First-principles data

Compound & Symmetry & Theory & Density [g/cm³] & Energy above competing phases [meV/atom] & Cohesive energy [eV/atom] \\
\hline
Rb$_{2}$PtI$_{6}$ & Fm$\bar{3}$m & r2SCAN+rVV10 & 5.36 & -56 & 2.74 \\